Calculated properties

Hf₄InSn (P4/mcc, tetragonal), tantalum incorporated on the hafnium sublattice, 1 of 16 replaced by optB88-vdW => near-Fermi-level density of states (DOS, window half-width ≈ 0.4 eV) 0.675 states/eV per atom
A15 trivanadium silicide, chromium incorporated on the vanadium sublattice, dopant: Cr, 16.7% by WC => near-Fermi-level density of states (DOS, window half-width ≈ 0.4 eV) 1.145 states/eV per atom
HfFe₅ (F4̄3m, cubic) by WC => near-Fermi-level density of states (DOS, window half-width ≈ 0.4 eV) 0.907 states/eV per atom, near-EF spin polarization -27.61 %, largest local magnetic moment (spin contribution) 2.813 μB
Pt₂AgGa₂ (P4/mbm, tetragonal) by PBEsol => near-Fermi-level density of states (DOS, window half-width ≈ 0.4 eV) 0.233 states/eV per atom
NbWMo₂ (Fm3̄m, cubic), neutral molybdenum-on-tungsten antisite, calculated in a cell of 32 atoms by rev-vdW-DF2 => near-Fermi-level density of states (DOS, window half-width ≈ 0.4 eV) 0.513 states/eV per atom
InBi₄Te₇ (P3̄m1, trigonal) by optB88-vdW => near-Fermi-level density of states (DOS, window half-width ≈ 0.4 eV) 0.245 states/eV per atom
ordered Sr₀.₂₅Ca₀.₇₅Ag (Pmm2, orthorhombic), neutral strontium-on-calcium antisite (site 3 of 3), calculated in a cell of 32 atoms by r2SCAN+SOC => near-Fermi-level density of states (DOS, window half-width ≈ 0.4 eV) 0.534 states/eV per atom
Al5N4P (I-4m2), neutral P-on-N antisite (site 1 of 2), 50-atom cell by PBEsol => near-Fermi-level density of states (DOS, window half-width ≈ 0.4 eV) 0.076 states/eV per atom
MoNi₅ (P6̄2m, hexagonal), tungsten incorporated on the molybdenum sublattice, 1 of 6 replaced by OFR2 => near-Fermi-level density of states (DOS, window half-width ≈ 0.4 eV) 1.132 states/eV per atom
Ti₃VGeSi₇ (P2, monoclinic) by MS-PBEl => near-Fermi-level density of states (DOS, window half-width ≈ 0.4 eV) 0.326 states/eV per atom
A15 chromium metal by HISS => near-Fermi-level density of states (DOS, window half-width ≈ 0.4 eV) 0.361 states/eV per atom
Pt₅Cu₃ (P1, triclinic) by mBEEF => near-Fermi-level density of states (DOS, window half-width ≈ 0.4 eV) 0.840 states/eV per atom
Fe₂Pt₅Ni₇ (P4/mmm, tetragonal) by HSE06 => near-Fermi-level density of states (DOS, window half-width ≈ 0.4 eV) 0.345 states/eV per atom, near-EF spin polarization -34.63 %, largest local magnetic moment (spin contribution) 3.415 μB
Cr₂Rh₉Co (P4/mmm, tetragonal), manganese incorporated on the cobalt sublattice, 1 of 4 replaced by PBEsol => near-Fermi-level density of states (DOS, window half-width ≈ 0.4 eV) 1.123 states/eV per atom, near-EF spin polarization 12.59 %, net μ_spin per cell 17.19 μB, largest local magnetic moment (spin contribution) 3.025 μB
Ta₃Mo₅C₄N₄ (Cm, monoclinic), phosphorus incorporated on the carbon sublattice (site 3 of 3), 1 of 8 replaced by r2SCAN => near-Fermi-level density of states (DOS, window half-width ≈ 0.4 eV) 0.330 states/eV per atom
CaHfCu4Al2 (P-6m2), neutral Ca-on-Hf antisite, 32-atom cell by AM05 => near-Fermi-level density of states (DOS, window half-width ≈ 0.4 eV) 0.457 states/eV per atom
Co5NiB2 (Pmn21), C substituting for B (site 2 of 2), 1 in 8 by PBEsol => near-Fermi-level density of states (DOS, window half-width ≈ 0.4 eV) 1.026 states/eV per atom, near-EF spin polarization -53.50 %, net μ_spin per cell 23.3 μB, largest local magnetic moment (spin contribution) 1.226 μB
WPt9In2 (P4/mmm), Al substituting for Pt (site 3 of 4), 1 in 18 by SOGGA => near-Fermi-level density of states (DOS, window half-width ≈ 0.4 eV) 0.534 states/eV per atom
MnRhPt₆ (I4/mmm, tetragonal) by PBEsol => near-Fermi-level density of states (DOS, window half-width ≈ 0.4 eV) 1.129 states/eV per atom, largest local magnetic moment (spin contribution) 3.881 μB
Pd₇Au₂ (P3̄1m, trigonal), neutral palladium-on-gold antisite, calculated in a cell of 27 atoms by HSE03 => near-Fermi-level density of states (DOS, window half-width ≈ 0.4 eV) 1.175 states/eV per atom
WRh₃ (P6₃/mmc, hexagonal), chromium incorporated on the tungsten sublattice, 1 of 6 replaced by r2SCAN => near-Fermi-level density of states (DOS, window half-width ≈ 0.4 eV) 0.763 states/eV per atom, near-EF spin polarization 14.54 %, net μ_spin per cell 2.063 μB, largest local magnetic moment (spin contribution) 2.901 μB
La₂ScPt₃Si₄ (P4̄m2, tetragonal), neutral scandium-on-platinum antisite (5-fold site), calculated in a cell of 30 atoms by HSE06 => near-Fermi-level density of states (DOS, window half-width ≈ 0.4 eV) 0.327 states/eV per atom
Co₄Ni₃ (P6₃/m, hexagonal) by PBEsol => near-Fermi-level density of states (DOS, window half-width ≈ 0.4 eV) 1.034 states/eV per atom, near-EF spin polarization -63.00 %, modulus of rigidity (Hill average) 111.3 GPa, Young's modulus (Voigt–Reuss–Hill average) 288.8 GPa, C11 399.3 GPa, C12 172.4 GPa
La₃Au₂Cu₄ (C2/m, monoclinic), neutral vacancy on the gold sublattice, calculated in a cell of 27 atoms by PBEsol => near-Fermi-level density of states (DOS, window half-width ≈ 0.4 eV) 0.701 states/eV per atom